Calculated properties

gas-phase reaction Al(CH3)I2 → Al(CH3)I + I by a collision-limit estimate on CCSD(T)//PBE0-D3(BJ) with Lindemann falloff (remark: not checked against measurements) -> log10 of the upper limit to the rate constant in s⁻¹ at 300 °C in 100 Pa of N2 -14.7